Computed values

We ran rSCAN on zinc blende ZnS and found that its electron band mass is 0.20 mₑ. Experimentally, ZnS (F-43m) has an electron mass of 0.34 m_e (zincblende, average mass at zone centre).